Computed values

We ran HSE06 at r²SCAN's lattice on the Nᵢ–Si_Hf center in monoclinic HfO₂ in P2₁/c, No. 14 (charge state -1, 4-fold coordinated O site, C1 symmetry) and found that its average distance between the defect Si atom and 3 neighboring O atoms is 1.662 Å and its N–O bond length at the defect is 1.427 Å. We ran RPBE on r²SCAN+rVV10 geometries on single titanium adatom on suspended monolayer GaSe without defects (remark: not checked against measurements; the highest hop lies on one face, not in the crossing; a lower state that displaces an atom of the sheet isn't counted) and found that its barrier to cross the sheet from its most stable binding site is 1.40 eV. When a Ga atom (bonded to 4 O; 1.72 Å from the defect) at an O vacancy (charge +2; the missing O was bonded to 3 Ga; nearest metals Ga at 1.7 Å, Ga at 2.1 Å, Ga at 2.2 Å, Ga at 2.4 Å and Ga at 3.2 Å) in amorphous indium-gallium oxide (1:5 In:Ga) is calculated with r2SCAN (remark: such values missed their lab check; a learned potential made the glass), the ⁷¹Ga C_Q is -16.7 MHz and the electric field gradient asymmetry parameter is 0.23. When an O vacancy (charge +1; the missing O was bonded to 1 In, 1 Ga and 2 Zn; nearest metals Zn at 1.8 Å, In at 2.0 Å, Zn at 2.3 Å, Ga at 2.5 Å and Zn at 3.2 Å) in amorphous In-Ga-Zn oxide (In:Ga:Zn = 1:1:2) is calculated with r2SCAN (remark: not checked against measurements; a learned potential made the glass; it may ionize in a larger cell; this form is never the stable one in HSE06), the rms width of the whole ESR spectrum from In, Ga and H hyperfine coupling is 237.3 mT, the standard deviation of the full EPR spectrum due to In, Ga and H hyperfine splittings excluding the largest-contributing nucleus is 22.0 mT and the normalized participation ratio of the spin density (~160-atom cell) is 0.079.